Simulation summary

In$_{2}$Al$_{2}$P$_{3}$As (Cm, #8) by AM05 (remark: doubtful: it includes the strain energy of another functional's geometry) → heat of formation -0.34 eV/atom